Computed values

formula; space group; method; result
Ba3Ge2Si2Te; I-42m; r2SCAN+rVV10; "mass density 4.69 g/cm3; E_compound − E_competing phases 42 meV per atom; cohesive energy (E_coh) 4.27 eV per atom"
ScZr2NbC2N2; R-3m; r2SCAN; "mass density 6.48 g/cm3; E_compound − E_competing phases -10 meV per atom; cohesive energy (E_coh) 7.32 eV per atom; electronic density of states at the Fermi level N(EF) 0.21 per eV per atom"
FeRbO3; Pnma; r2SCAN; "mass density 3.67 g/cm3; E_compound − E_competing phases 118 meV per atom; cohesive energy (E_coh) 4.19 eV per atom"
RbNiIO6; P312; r2SCAN+U; "mass density 4.44 g/cm3; E_compound − E_competing phases 26 meV per atom"